Simulation summary

We ran r2SCAN+U on TiMoF6 in #12 and found that its E_f is -3.22 eV atom⁻¹.